compound	symmetry	case	functional	remark	formation energy [eV]
SrAg6Sn2	P4/mmm, No. 123	V_Sr (q = 0) center, 36-atom cell, from the pure elements	DFT (PBEsol)	doubtful	3.3
ZrTi2VN4	F222, No. 22	Vac_Zr (q = 0) center, 32-atom cell, from the pure elements	r2SCAN+rVV10	doubtful: it includes the strain energy of another functional's geometry	3.9
ordered Mg0.25Hg0.125Zn0.625S	P3m1, No. 156	V_S (q = 0) center (site 8 of 8), 64-atom cell, from the pure elements	DFT (r2SCAN)	-	4.3
MgLa2GeO6	R-3	neutral Mg-on-La antisite, 30-atom cell, from the pure elements	SCAN+rVV10	doubtful: it includes the strain energy of another functional's geometry	6.1
ZrNbRh6	P6_3/mmc, No. 194	V_Zr (q = 0) center, 48-atom cell, from the pure elements	DFT (r2SCAN)	-	5.3
Y4InSnC2	P-6m2, No. 187	Sn_i (q = 0) center, 32-atom cell, from the pure elements	hybrid DFT (HSE06)	doubtful: it includes the strain energy of another functional's geometry	-0.7
Ge4Sb2Te7	R-3m	neutral Ge vacancy (site 2 of 2), 52-atom cell, from the pure elements	DFT-LDA	doubtful	0.2
LaNi4Au	P-6m2, No. 187	V_Ni (q = 0) center (8-fold site), 36-atom cell, from the pure elements	DFT (r2SCAN)	doubtful	1.2